Calculated properties

hydrogen-passivated Si(100)-2×1 surface with a single H on every dimer atom, surface Si atom (bonded to H and 2 Si, and to P of the adsorbate; level with the adsorbate-free surface's top heavy atom) beside reacted PCl3 (split into Cl2P (on Si) and Cl (on Si)), coverage 0.85 × 10¹⁴ cm⁻² | r2SCAN ΔSCF on r2SCAN+rVV10 geometries (remark: its lab check passed, but had no case like this; other products may be lower) | core-level Si 2p3/2 binding energy (from the vacuum level of the adsorbate-free surface, calibrated to one measured line) 104.24 eV | core-level Si 2p3/2 binding-energy shift (relative to the substrate's own line) 0.39 eV | initial-state part of the Si 2p3/2 shift (relative to the substrate's own line) 0.12 eV | final-state (screening) part of the Si 2p3/2 shift (relative to the substrate's own line) 0.27 eV
H-transfer step from adsorbed CHOH to the Ru(10-15) surface, CHOH* → COH* + H* | harmonic transition-state theory on r2SCAN+rVV10//rev-vdW-DF2 (remark: the same calculation in rev-vdW-DF2 missed its lab check on barriers) | log10 of the forward rate constant in s⁻¹ (200 °C) 10.6 | log10 of the forward rate constant in s⁻¹ (300 °C) 11.1 | log10 of the forward rate constant in s⁻¹ (400 °C) 11.4 | log10 of the backward rate constant in s⁻¹ (300 °C, per site at unit coverages) 4.1
IrO2 (space group P42/mnm), Ru migration by the vacancy mechanism, on Ir's site, paired with a vacancy of Ir | optB86b-vdW on r2SCAN geometries | magnetic moment of Ru (in the lowest state) 0.23 μB
gaseous SiH(NEt2)⁻, doublet, anion of: (diethylamido)hydridosilicon | ωB97X-D3(BJ) (remark: more diffuse functions might bind the anion more) | Hirshfeld charge on the Si atom -0.45 e | Hirshfeld charge on the lone H on the central Si -0.16 e | Hirshfeld charge on the diethylamido ligand -0.40 e | Hirshfeld spin population on the Si atom 0.79 | Hirshfeld spin population on the lone H on the central Si 0.04 | Hirshfeld spin population on the diethylamido ligand 0.18
CuAu-ordered GaAlAs2, Y-for-Al substitution (Y(Al)), ordered alloy, under the most favorable growth conditions for the defect, Δμ_Y = -3.64 eV and Δμ_Al = -1.25 eV relative to the elemental phases | r2SCAN with HSE06 band edges (remark: not checked against measurements) | formation energy with Fermi level at valence band top (charge 0) 2.26 eV | formation energy with Fermi level at valence band top (charge -2) 6.84 eV | formation energy with Fermi level in mid gap 2.26 eV
InGaZnO4 (space group P2/m), N on O's site, Ga and Zn ordered in rows, charge 0, spin 1/2, on the O site with 2 Ga and 2 Zn at a mean 2.03 Å, about Cs symmetry, nucleus: Zn with 1 N at 1.98 Å and 3 O at 1.98 to 2.00 Å, 1.98 Å from the atom with the most spin | r2SCAN on HSE06 geometries | quadrupole coupling eQVzz/h of ⁶⁷Zn -11.9 MHz | net spin on the atom (in its Voronoi cell) 0.007 electrons
pristine β-Si3N4(0001), surface Si atom (bonded to 3 N, and to N of the adsorbate; 0.2 Å below the adsorbate-free surface's top heavy atom; one of 2 alike) beside the adsorbed product of the step Hf(NEtMe)4 → Hf(NEtMe)3* + NEtMe*, coverage 0.67 × 10¹⁴ cm⁻² | r2SCAN ΔSCF on r2SCAN+rVV10 geometries (remark: its lab check passed, but had no case like this; the surface is metastable, as it has a lower form; the product may have lower forms) | core-level Si 2p3/2 binding energy (from the vacuum level of the adsorbate-free surface, calibrated to one measured line) 107.28 eV | core-level Si 2p3/2 binding-energy shift (relative to the substrate's own line) 0.47 eV | initial-state part of the Si 2p3/2 shift (relative to the substrate's own line) 0.58 eV | final-state (screening) part of the Si 2p3/2 shift (relative to the substrate's own line) -0.11 eV
bare Ru(0001) surface versus a methylated amorphous SiO2 surface used to model SiOCH, with 2.8 Si-CH3 and 1.4 OH per nm², initial uptake of bis(ethylcyclopentadienyl)ruthenium after the inhibitor 3-hexyne (100 Pa; a layer with a one-molecule gap in each cell wherever it stays), partial pressure of the precursor: 10 Pa | transition-state theory on r2SCAN+rVV10 (no better than guessing on published processes) (remark: this method missed its lab check on sticking probabilities; first steps on ideal surfaces, not a film's selectivity; one patch of a glass that a learned potential made; the slab may have a lower form; this approach missed its lab check on selectivity; uptake on Ru(0001) is rough; uptake on SiOCH may be too high) | log10 of the uptake rate on Ru(0001) over that on SiOCH (250 °C) 14.1 | log10 of the uptake rate on Ru(0001) over that on SiOCH (350 °C) 10.9
the Σ13 (431)[-111] symmetric tilt grain boundary in fcc Ir | PBEsol + spin-orbit coupling + Landauer transport (remark: the same calculation in r2SCAN missed its lab check) | specific resistance 0.658 fΩ m² | mean electron reflection probability 55.8 % | Landauer conductance per area 0.8480 ×10¹⁵ S/m²
reaction HF* + O* → OH* + F* on Al-terminated θ-CuAl2(001) | optB88-vdW//rev-vdW-DF2 (remark: not checked against measurements) | reaction energy (each species adsorbed separately) -0.96 eV
a free-standing (111) film of 5 cation layers cut from non-polar orthorhombic (Pbcn) HfO2, indexed on a 4.9 × 5.7 × 5.2 Å cell, at -3% biaxial strain, bare | r2SCAN on r2SCAN+rVV10 geometries (remark: not checked against measurements) | energy of the equally strained crystal that it was cut from relative to the bulk monoclinic (P21/c) phase without strain 171.9 meV per cation
Ga (space group Cmcm), (010) top surface, current in that plane and perpendicular to [100], single crystal with fully diffuse surfaces | r2SCAN + a Boltzmann size-effect model (remark: the lattice has imaginary phonons at 295 K in one or more functionals) | thin-film resistivity at 295 K (5 nm thick) 14.6 μΩ cm | thin-film resistivity at 295 K (10 nm thick) 11.2 μΩ cm | thin-film resistivity at 295 K (20 nm thick) 9.36 μΩ cm